DFT results

monoclinic YIrF7 (space group P2_1/c)
functional: DFT-r2SCAN
distance to the convex hull: 0.0 meV per atom
cohesive energy per atom: 4.84 eV per atom
calculated density: 5.40 g/cc
ΔEf with SOC: -2.935 eV per atom
E_coh with spin-orbit coupling: 4.78 eV per atom

tetragonal ZrTi2Nb (space group P4/mmm)
functional: DFT-r2SCAN
magnetic moment: 0.0 μB/atom